Computed values

At the r2SCAN+rVV10 level, LaAtBr [Cmcm] shows a N(E_F) of 0.34 per eV per atom. At the r2SCAN level, YPtAl11 [C2/m] shows a N(E_F) of 0.44 per eV per atom. At the r2SCAN+rVV10 level, CuAuTe2 [C2/m] shows a N(E_F) of 0.28 per eV per atom. According to r2SCAN, CaLa3Ru [Cm] has a N(E_F) of 0.89 per eV per atom. According to r2SCAN, Sc6HfIn [P4/mmm] has a N(E_F) of 0.91 per eV per atom. According to r2SCAN, Ti2CoNi [P4/mmm] has a N(E_F) of 0.81 per eV per atom. At the r2SCAN level, CaPt3Ga4 [P4/mmm] shows a N(E_F) of 0.42 per eV per atom. At the r2SCAN level, Ti6FeS2 [P-62m] shows a N(E_F) of 0.68 per eV per atom. At the r2SCAN level, HfAu5 [C2/m] shows a N(E_F) of 0.41 per eV per atom. According to r2SCAN, RhGaGe2 [Cmcm] has a N(E_F) of 0.20 per eV per atom. At the r2SCAN level, Ca2AuGa7 [P-4m2] shows a N(E_F) of 0.21 per eV per atom. According to r2SCAN, CaPt3Si [I4mm] has a N(E_F) of 0.21 per eV per atom.